Computed values

HSE06 on r2SCAN geometries predicts that a Zn atom (bonded to 4 O; 3.35 Å from the defect) at interstitial H (charge -1; as H on metal; nearest metals Zn at 1.7 Å, Ga at 1.8 Å, Zn at 2.2 Å, Zn at 3.0 Å and Zn at 3.1 Å) in amorphous Ga-Zn mixed oxide with a molar Ga-to-Zn ratio of 1:5 (remark: such values missed their lab check; a learned potential made the glass; usually not the lowest form at this charge) has a ⁶⁷Zn NMR quadrupolar coupling parameter C_Q of 12.5 MHz.
HSE06 on r2SCAN geometries gives a Zn atom (bonded to 4 O; 2.90 Å from the defect) at interstitial H (charge -1; as a hydroxyl; nearest metals Zn at 2.3 Å, Zn at 2.3 Å, Zn at 2.6 Å, In at 2.6 Å and In at 2.6 Å) in amorphous In-Zn mixed oxide with a molar In-to-Zn ratio of 1:5 (remark: such values missed their lab check; a learned potential made the glass; metals trap two of the electrons, and in HSE06 such forms are almost never as stable as charge +1) a ⁶⁷Zn NMR quadrupolar coupling parameter C_Q of -8.7 MHz.
LAK on r2SCAN geometries predicts that a Zn atom (neighbours O at 1.92, 1.93 and 1.95 Å; H at 1.68 Å; nearest metal In at 2.99 Å; 1.68 Å from the defect) at an O vacancy holding two H (charge 0; as two H on metals; the missing O was bonded to 2 In and 1 Zn; nearest metals Zn at 1.8 Å, In at 1.9 Å, In at 2.4 Å, In at 3.1 Å and Zn at 3.6 Å) in amorphous In-Zn mixed oxide with a molar In-to-Zn ratio of 1:2 (remark: such values missed their lab check; a learned potential made the glass) has a ⁶⁷Zn NMR quadrupolar coupling parameter C_Q of 15.0 MHz and an EFG asymmetry parameter η of 0.75.